First-principles data

Lead on the indium site (Pb_In) (next to 4 As) in In6PAs3Sb2 [No. 115] (1 in 12) was studied in r²SCAN, where its lattice constant a equals 4.431 Å, its lattice constant c equals 18.79 Å, its mean distance from the doped site to its 4 nearest neighbours equals 2.808 Å and its change in volume per atom equals 1.918 %.
Within r²SCAN, tin on the germanium site (Sn_Ge) in Ca2GeS4 [No. 40] (1 in 4) is found to have a lattice constant a of 9.602 Å, a lattice constant b of 9.974 Å, a lattice constant c of 6.915 Å, a mean distance from the doped site to its 4 nearest neighbours of 2.388 Å and a change in volume per atom of 1.652 %.
Pd4Pt4Fe [No. 139] was studied in r²SCAN, where its lattice constant a equals 8.290 Å, its lattice constant c equals 3.903 Å, its density equals 15.62 g/cm³, its mean distance to the nearest neighbour equals 2.716 Å and its mean distance from Pt to its 12 nearest neighbours equals 2.757 Å.
Ca3SiO4Br2 [No. 2] was studied in r²SCAN, where its lattice constant a equals 5.979 Å, its lattice constant b equals 7.605 Å, its lattice constant c equals 8.411 Å, its density equals 3.438 g/cm³, its mean distance to the nearest neighbour equals 2.103 Å and its shortest distance between two atoms equals 1.626 Å.
AlB2-type MnB2 [P6/mmm] was studied in r²SCAN, where its lattice constant a equals 3.005 Å and its lattice constant c equals 3.022 Å. In the lab, it shows a = 3.009, c = 3.039 Å.
Within r²SCAN, phosphorus on the carbon site (P_C) in Al2Ta3C [No. 213] (1 in 4) is found to have a lattice constant a of 7.150 Å, a mean distance from the doped site to its 6 nearest neighbours of 2.399 Å and a change in volume per atom of 3.924 %.
Within r²SCAN, gallium on the tin site (Ga_Sn) in SnSb11 [No. 156] (1 in 4) is found to have a lattice constant a of 4.305 Å, a lattice constant c of 23.38 Å, a mean distance from the doped site to its 6 nearest neighbours of 3.195 Å and a change in volume per atom of -0.094 %.
Zr substituting for Ta (site 1 of 2) in HfTi2TaN4 [P3m1] (25% Zr) was studied in r²SCAN, where its lattice constant a equals 3.010 Å, its lattice constant c equals 21.23 Å, its mean distance from the doped site to its 6 nearest neighbours equals 2.248 Å and its change in volume per atom equals 0.916 %.
ZnHf2 [No. 139] was studied in r²SCAN, where its lattice constant a equals 3.238 Å, its lattice constant c equals 11.18 Å, its density equals 11.97 g/cm³, its mean distance to the nearest neighbour equals 2.894 Å and its shortest distance between two atoms equals 2.894 Å. As measured, it has a = 3.25, c = 11.21 Å (MoSi2 type).
In5Te2SeS2 [No. 166] was studied in r²SCAN, where its lattice constant a equals 4.164 Å, its lattice constant c equals 52.66 Å, its density equals 6.126 g/cm³, its mean distance to the nearest neighbour equals 2.905 Å and its shortest distance between two atoms equals 2.761 Å.
Within r²SCAN, normal spinel magnesium aluminium oxide is found to have a lattice constant a of 8.078 Å. Measurements on it find a = 8.059 Å (spinel, single crystal).
AlLi5S4 [No. 11] was studied in r²SCAN, where its lattice constant a equals 6.228 Å, its lattice constant b equals 7.789 Å and its lattice constant c equals 6.863 Å.
Tantalum on the vanadium site (Ta_V) in Cu2VNbGe4 [No. 99] (1 in 4) was studied in r²SCAN, where its lattice constant a equals 3.648 Å, its lattice constant c equals 8.834 Å, its mean distance from the doped site to its 12 nearest neighbours equals 2.795 Å and its change in volume per atom equals 1.056 %.
Within r²SCAN, Sc2GeTe4 [No. 119] is found to have a lattice constant a of 5.911 Å, a lattice constant c of 11.71 Å, a density of 5.462 g/cm³, a mean distance to the nearest neighbour of 2.909 Å and a shortest distance between two atoms of 2.887 Å.
Bismuth on the titanium site (Bi_Ti) in a sheet of TiS2 (titanium disulphide) (1 in 12) was studied in PBEsol, where its lattice constant a equals 3.408 Å, its height between the outermost atoms equals 2.951 Å, its mean distance from the doped site to its 6 nearest neighbours equals 2.689 Å and its change in area per atom equals 3.439 %.
Within r²SCAN, W2ReO9 [Cmmm] is found to have a lattice constant a of 7.407 Å, a lattice constant b of 12.76 Å and a lattice constant c of 3.792 Å.
NiY2Ge6 [No. 38] was studied in r²SCAN, where its lattice constant a equals 4.043 Å, its lattice constant b equals 3.982 Å, its lattice constant c equals 21.38 Å, its density equals 6.484 g/cm³, its mean distance to the nearest neighbour equals 2.527 Å and its shortest distance between two atoms equals 2.289 Å.
Within r²SCAN, mercury on the aluminum site (Hg_Al) (next to 6 Al, 2 Cu, 2 Ti and 2 W) in Al8CuWTi2 [No. 38] (1 in 24) is found to have a lattice constant a of 8.049 Å, a lattice constant b of 3.876 Å, a lattice constant c of 11.76 Å, a mean distance from the doped site to its 12 nearest neighbours of 2.818 Å and a change in volume per atom of 0.979 %.
Within HSE06, CdZnTe2 [P3m1] is found to have a lattice constant a of 4.478 Å and a lattice constant c of 7.400 Å.
Phosphorus on the carbon site (P_C) (site 2 of 2) in C3N [No. 65] (1 in 24) was studied in rVV10, where its lattice constant a equals 4.361 Å, its lattice constant b equals 7.544 Å, its mean distance from the doped site to its 3 nearest neighbours equals 1.650 Å and its change in volume per atom equals 3.158 %.
Gold on the titanium site (Au_Ti) in AlTi2C MAX phase [No. 194] (1 in 16) was studied in r²SCAN, where its lattice constant a equals 3.052 Å, its lattice constant c equals 13.78 Å, its mean distance from the doped site to its 3 nearest neighbours equals 2.517 Å and its change in volume per atom equals 0.246 %.
Within r²SCAN, Y2LaMg5 [No. 139] is found to have a lattice constant a of 5.335 Å, a lattice constant c of 15.28 Å, a density of 3.347 g/cm³, a mean distance to the nearest neighbour of 3.218 Å and a shortest distance between two atoms of 3.203 Å.
Fluorine on the chlorine site (F_Cl) in K2MnCl6 (potassium hexachloromanganate(IV)) [No. 225] (1 in 24) was studied in r²SCAN, where its lattice constant a equals 9.644 Å, its mean distance from the doped site to its nearest neighbour equals 1.815 Å and its change in volume per atom equals -0.926 %.
Pb substituting for Ga in CaRh3Ga2 [P6/mmm] (1 in 12) was studied in r²SCAN, where its lattice constant a equals 5.635 Å, its lattice constant c equals 3.802 Å, its mean distance from the doped site to its 6 nearest neighbours equals 2.631 Å and its change in volume per atom equals 1.980 %.